First-principles data

Crystal & System & Functional & Remark & Result \\
\hline
MgO (magnesium monoxide) & Pd-on-Mg substitution (PdMg), charge +1, spin 1/2, about D4h symmetry, nucleus: Mg with 6 O at 2.05 to 2.11 Å, 4.26 Å from the atom with the most spin, mean of 2 alike & HSE06 & - & ²⁵Mg nuclear quadrupole coupling constant -2.44 MHz; EFG asymmetry (V$_{xx}$ − V$_{yy}$)/V$_{zz}$ 0.00; Voronoi spin population of the atom 0.009 electrons; s-orbital spin population in the atom's PAW sphere 0.002 electrons; p-orbital spin population in the atom's PAW sphere 0.002 electrons; N$_d$↑ − N$_d$↓ in the atom's PAW sphere 0.001 electrons \\
single cobalt adatom at an A-type step, with its square microfacet, on Os(0001) & - & transition-state theory on PBEsol with r2SCAN+rVV10's prefactor & the same calculation in r2SCAN+rVV10 missed its lab check on barriers & single-path rate of adatom descent at the step via the hopping mechanism at 25 °C 5.2 s⁻¹; single-path rate of adatom descent at the step via the hopping mechanism at 100 °C 1200 s⁻¹; single-path rate of adatom descent at the step via the hopping mechanism at 250 °C 610000 s⁻¹; single-path rate of adatom descent at the step via the hopping mechanism at 400 °C 1.9e+07 s⁻¹ \\